Calculated properties

Compound, Symmetry, Functional, Remark, Average Fermi velocity [10⁵ m/s]
Nb₂IrCu, P4/mmm, HSE06, doubtful, 4.989